Calculated properties

TaNiPt2 (space group I4/mmm)
functional: r2SCAN meta-GGA
formation energy: -0.69 eV/atom

Y9Rh4Pd23 (space group P4/mmm, #123)
functional: r2SCAN meta-GGA
formation energy: -0.82 eV/atom

TlLuW2O8 (space group C2/c)
functional: r2SCAN meta-GGA
formation energy: -2.57 eV/atom

BiCl3 (space group P6_3/mmc, #194)
functional: r2SCAN+D4
formation energy: -1.11 eV/atom
experiment: BiCl3 (phase not stated): formation enthalpy -379.1 kJ/mol (298 K)

GaAlF6 (space group Fm-3m)
functional: r2SCAN meta-GGA
formation energy: -3.36 eV/atom

Pm29CdN29S (space group P4/m, #83)
functional: r2SCAN meta-GGA
formation energy: -1.64 eV/atom

Na9W3SbS16 (space group P-4, #81)
functional: r2SCAN meta-GGA
formation energy: -0.97 eV/atom

Li2ZnMo2O8 (space group R3, #146)
functional: r2SCAN meta-GGA
formation energy: -2.13 eV/atom

CsFeO2 (space group P213)
functional: DFT (PBEsol)
formation energy: -1.53 eV/atom

Cs3Sc8Zr4O8N8 (space group Cm, #8)
functional: r2SCAN+rVV10
formation energy: -2.65 eV/atom

CsTh2Sb3 (space group P-3m1, #164)
functional: r2SCAN meta-GGA
formation energy: -0.97 eV/atom

AuInGa2As2Te2 (space group P-4m2, #115)
functional: r2SCAN meta-GGA
formation energy: -0.31 eV/atom

NaAgPdCl4 (space group Pcca, #54)
functional: r2SCAN+rVV10
formation energy: -1.09 eV/atom

Pd31Se6 (space group Cmm2)
functional: r2SCAN+rVV10
formation energy: -0.09 eV/atom

PrPt3 (space group Pm-3m, #221)
functional: r2SCAN meta-GGA
formation energy: -0.85 eV/atom

Re2B (space group I4/mcm, #140)
functional: r2SCAN meta-GGA
formation energy: -0.20 eV/atom

LuCuSeS (space group P3m1, #156)
functional: DFT (PBEsol)
formation energy: -1.27 eV/atom

TiSiS (space group P4/nmm)
functional: DFT (PBEsol)
formation energy: -1.10 eV/atom

TiS2 (space group P-3m1, #164)
functional: r2SCAN meta-GGA
formation energy: -1.50 eV/atom
experiment: formation enthalpy -407.1 kJ/mol (hexagonal, 298 K)

ScHf6Pt7Ge7 (space group Imm2, #44)
functional: r2SCAN meta-GGA
formation energy: -1.06 eV/atom

Mo7Si16PO48 (space group P1)
functional: r2SCAN+U
formation energy: -2.66 eV/atom

TiSn3 (space group P4_2/mnm, #136)
functional: DFT (PBEsol)
formation energy: -0.20 eV/atom

Zr10C5As6 (space group R-3m, #166)
functional: r2SCAN meta-GGA
formation energy: -1.04 eV/atom

PbHf2Ge9O24 (space group P-31m, #162)
functional: r2SCAN meta-GGA
formation energy: -2.04 eV/atom

K2LaSb3O10 (space group Pnn2, #34)
functional: r2SCAN meta-GGA
formation energy: -2.02 eV/atom

PbTi2O6 (space group Pbcn, #60)
functional: r2SCAN+rVV10
formation energy: -2.59 eV/atom

Mg8ThSi7F48 (space group R-3, #148)
functional: r2SCAN meta-GGA
formation energy: -3.66 eV/atom

ordered CdTe0.8Se0.2 (space group I-4, #82)
functional: r2SCAN+rVV10
formation energy: -0.53 eV/atom

Mo4Pd3 (space group I4/mmm), no spin
functional: r2SCAN meta-GGA
formation energy: 0.02 eV/atom

Zr2Al3C3Bi2 (space group P6_3/mmc, #194)
functional: r2SCAN+rVV10
formation energy: -0.40 eV/atom

Ba4SiTe2 (space group I-42d, #122)
functional: r2SCAN meta-GGA
formation energy: -1.38 eV/atom

HfTi36Si17N18 (space group P-6m2, #187)
functional: DFT (PBEsol)
formation energy: -1.35 eV/atom